At the r2SCAN+rVV10 level, Y8ZrN6 (R-3, rhombohedral) shows a density of 5.53 g/cm^3, an E_hull (compound itself excluded from the hull) of 60 meV atom⁻¹, a cohesive energy per atom of 6.22 eV/atom and a total density of states (TDOS) at E_F of 0.31 per eV per atom. At the HSE06+D3 level, a neutral S vacancy in β-SnS (Cmcm) shows a change in net spin moment caused by a single vacancy of 0.00 Bohr magnetons.